* Cr(110)/ML ZrS2 junction: r2SCAN+rVV10 with HSE06 band edges (remark: the sheet didn't stay whole; this method failed a lab check: a barrier's change between two contacts, against spectra) electron barrier 0.669 eV, hole barrier 1.32 eV
* ScGe2(010)/Ba2SnO4(001) contact: r2SCAN+rVV10 with HSE06 band edges (remark: this method failed a lab check: a barrier's change between two metals on one substrate) electron barrier 0.882 eV, hole barrier 3.54 eV
* HfS2/MoTeS vdW heterojunction: HSE06 with r2SCAN's spin-orbit shift calculated lower sheet's gap 1.49 eV, calculated upper sheet's gap 2.01 eV
* NiAl(110) on top of baddeleyite-structured ZrO2(001): r2SCAN+rVV10 spacing 1.54 Å
* CsPbF3(110) on top of CuInS2(101): r2SCAN+rVV10 work of separation 0.584 J/m², shortest distance across 2.09 Å, interface dipole -1.50 eV
* ZnTe(001)–ScSi interface: r2SCAN interface energy -0.421 J/m²
* AlOCl/CdI2 vdW heterojunction: r2SCAN+rVV10 binding energy 9.35 meV/Å², spacing 3.60 Å, interface dipole -0.0575 eV
* FePt(001) on top of CdZnTe2(001) [zincblende (100)]: r2SCAN+rVV10 (remark: this method failed a lab check: work of separation) work of separation 1.68 J/m²
* Al0.8125Ga0.1875As0.4375P0.5625/Al0.1875Ga0.8125As heterojunction on a (001) GaAs substrate: HSE06+SOC electron barrier from the first layer into the second 0.185 eV, hole barrier from the first layer into the second -0.549 eV, calculated first layer's gap 1.90 eV, calculated second layer's gap 1.53 eV
* ZnWO4(010) on top of CuGaSe2(101): r2SCAN+rVV10 work of separation 0.482 J/m², shortest distance across 1.97 Å, interface dipole 0.0295 eV
* Al0.125Ga0.875As/Al0.8125Ga0.1875As0.1875P0.8125 heterojunction on a (001) GaAs substrate: HSE06+SOC electron barrier from the first layer into the second -0.223 eV, hole barrier from the first layer into the second 0.647 eV, calculated first layer's gap 1.44 eV, calculated second layer's gap 1.86 eV
* Cmcm ZrSi2(010) on Pnnm FeP2(010), fit 3: r2SCAN+rVV10 shortest distance across 2.48 Å, interface dipole -1.77 eV
* FeCo(110) on top of NaHF2(01-12): r2SCAN+rVV10 shortest distance across 2.29 Å, interface dipole 1.82 eV
* Ag alloyed with I (T = 500 K): r2SCAN free energy of segregation to grain boundaries -0.677 eV, segregation energy at the deepest site -0.850 eV, volume added per dissolved atom 17.1 Å³
* Ni3Si(100) on top of monoclinic HfO2(10-1): r2SCAN+rVV10 shortest distance across 1.91 Å, interface dipole 0.888 eV
* P63/m Nb3S4(10-10) on Pbcn W2C(010): r2SCAN+rVV10 work of separation 2.44 J/m², shortest distance across 2.16 Å